We ran r2SCAN on r2SCAN+rVV10 geometries on a C atom (in a molecule with no bond to the surface; bonded to 2 H, N and C; one of 2 alike) of intact adsorbed SiMe3(NEt2) on a-SiO₂ (4.1 OH/nm²) (adsorbed at a surface density of 0.69 × 10¹⁴ per cm²) (remark: one small patch, and a learned potential made the glass; the surface is metastable, as it has a lower form; at best metastable, as a reacted form is lower) and found that its ground-state Bader charge of C is 0.38 e, its Bader charge of C with the core hole (hole charge included) is -0.77 e, its extra electrons in the adsorbate's Bader volumes with the core hole relative to the ground state (overestimate of charge transfer) is 0.06 and its difference between the highest and lowest initial-state C 1s shifts of like atoms is 0.22 eV.

When a C atom (in C14H16Ru; bonded to H, 2 C and Ru; one of 5 alike) of reacted Ru(EtCp)2 (split into C14H16Ru (on Ru) and 2 × H (on Ru)) on pristine ruthenium (0001) substrate (adsorbed at a surface density of 0.99 × 10¹⁴ per cm²) is calculated with r2SCAN on r2SCAN+rVV10 geometries (remark: other products may be lower), the ground-state Bader charge of C is -0.22 e, the Bader charge of C with the core hole (hole charge included) is -1.23 e, the extra electrons in the adsorbate's Bader volumes with the core hole relative to the ground state (overestimate of charge transfer) is 0.66 and the difference between the highest and lowest initial-state C 1s shifts of like atoms is 0.30 eV.